Calculated properties

Cd2HgBeS4 (space group Pmm2, No. 25) was studied in PBEsol, where its me* equals 0.14 mₑ.